Simulation summary

Calculations on Sn1 Ti1 Zn2 in P4/mmm with LAK yield a calculated band gap of 0.0 eV.
Calculations on Cd1 Se3 Te1 Zn3 in Pmm2 (uniaxial strain ε = +2.4% along [010]) with DFT-HSE06 yield a calculated band gap of 1.7 eV.
With evGW0@PBEsol, we obtain for K3 O9 Sb1 Ta2 in P$\bar{3}$m1 a calculated band gap of 5.0 eV.
With DFT-HSE06, we obtain for GeS2 in I-42d (at 2 GPa) a calculated band gap of 3.5 eV. In the lab, GeS2 (phase not stated) at ambient pressure shows a band gap of 3.4 eV.
With DFT-r2SCAN, we obtain for B1 Cl1 in P4$_{2}$/nmc a calculated band gap of 3.5 eV.
Calculations on Nb1 Ni2 in Fd$\bar{3}$m with LDA (VWN)+SOC yield a calculated band gap of 0.0 eV.
Calculations on Cl2 F2 Mo1 in P2/c (external pressure of 4.5 GPa) with evGW@r²SCAN yield a calculated band gap of 3.0 eV.
With DD-r²SCANH, we obtain for tetragonal scheelite BiVO$_{4}$ in I4$_{1}$/a (+2% (001) biaxial strain, out-of-plane dimension fixed) a calculated band gap of 3.7 eV.
With HSEsol, we obtain for As1 Cu3 in Pm$\bar{3}$m a calculated band gap of 1.5 eV.
With DFT-HSE06, we obtain for NbTaW2Mo4 in P4/mmm a calculated band gap of 0.0 eV.
Calculations on Mo1 S6 W2 in Cm ((001)-plane biaxial strain: +1.2%) with rVV10 yield a calculated band gap of 0.9 eV.
Calculations on B2 Co1 Pd1 in Amm2 with DFT-PBEsol yield a calculated band gap of 0.0 eV.
With DFT-HSE06, we obtain for LiNbO3-type ZnSnO$_{3}$ in R3c (uniaxial strain ε = +1.5% along [0001]) a calculated band gap of 3.1 eV. Measurements on unstrained ZnSnO3 (R3c) find a band gap of 3.4 eV.
Calculations on AgMnInS3 in P1 (+1% biaxial strain in the (001) plane) with GW (G0W0@r²SCAN) yield a calculated band gap of 1.5 eV.
Calculations on CaLa2Mg in P4mm (on the lattice of CaLa2Zn) with DFT-HSE06 yield a calculated band gap of 0.0 eV.
Calculations on Al2 As1 Sb1 in Pmm2 (lattice fixed to that of Ga$_{2}$AsSb) with DFT-r2SCAN yield a calculated band gap of 0.9 eV.
With HSE06+D3, we obtain for C2 F4 in P2$_{1}$/c a calculated band gap of 6.5 eV.
With HSE12, we obtain for Nb2PbC in P63/mmc a calculated band gap of 0.0 eV.
With DFT (LDA), we obtain for Bi1 Ga1 O3 in Cm a calculated band gap of 2.2 eV.
With HISS, we obtain for Ag1 Au1 Sr1 in P$\bar{1}$ a calculated band gap of 0.0 eV.
Calculations on Mg1 Ni2 Ta1 in P4/mmm with HSE03 yield a calculated band gap of 0.0 eV.
With DFT-HSE06, we obtain for Mg1 S1 Se1 Zn1 in Pmm2 (external pressure of 0.5 GPa) a calculated band gap of 3.2 eV.
Calculations on zinc-blende BP (uniaxial strain ε = +2% along [110]) with PBE0 yield a calculated band gap of 2.4 eV. In the lab, unstrained BP (zinc blende, F-43m) shows a band gap of 2.0 eV.
Calculations on Cs3 I4 Rb1 in Cmmm (lattice fixed to that of Cs$_{3}$RbBr$_{4}$) with DFT-r2SCAN yield a calculated band gap of 4.6 eV.